DFT results

MACE-MPA-0 (machine-learned potential) predicts that α-quartz SiO2 (P3221) has an energy relative to the P21 phase of 8.11 meV atom⁻¹.